At the LDA level, GaScAl2O6 (R3, no. 146) (under biaxial strain of +2% in the (0001) plane, other dimensions fixed) shows a computed bandgap energy of 4.05 eV. At the HSE06@PBE level, Zn6S2Se3Te (P3m1) shows a computed bandgap energy of 1.17 eV. At the HSE06@PBE level, 8H-ZnS (P63mc) (+4.5% uniaxial strain along [0001]) shows a computed bandgap energy of 2.87 eV. Experiment gives unstrained ZnS (8H, P63mc) a band gap of 3.83 eV. According to GW (G0W0 from PBE), AlN (P63/mmc) (-0.75% uniaxial strain along [11-20]) has a computed bandgap energy of 6.31 eV. As measured, AlN (phase not stated) has a band gap of 6.0 eV (gate dielectric).